At the DFT-PBEsol level, ruthenium at the Σ9 (114)[1-10] symmetric tilt grain boundary in bcc molybdenum (Γ = 1/0.84 atoms/nm²) (remark: only its sign in r2SCAN was checked against measurements) shows a free-surface minus interface segregation energy per solute atom (Rice-Wang, negative = embrittling), with the most stable site on either fracture surface of 0.18 eV.
At the RPBE level, Cl impurity at the Σ9 (114)[1-10] symmetric tilt grain boundary in face-centered cubic Cu (Γ = 1/1.08 atoms/nm²) (remark: only its sign in r2SCAN was checked against measurements) shows a free-surface minus interface segregation energy per solute atom (Rice-Wang, negative = embrittling), with the most stable site on either fracture surface of -3.12 eV.
At the DFT-r2SCAN level, hcp-Ru STGB (11-23)[1-100] with Si solute (Γ = 1/0.83 atoms/nm²) (remark: only its sign was checked against measurements; the host has moments that may be an artifact) shows a free-surface minus interface segregation energy per solute atom (Rice-Wang, negative = embrittling), with the most stable site on either fracture surface of -0.88 eV and a solute-induced change in work of separation, with the solute at its most stable site on either fracture surface of -0.17 J/m².